[HSE06 hybrid DFT] CsAuSe2S (space group No. 15), neutral sulfur vacancy, pure-element reservoirs, 30-atom supercell: ΔE_f = 0.2 eV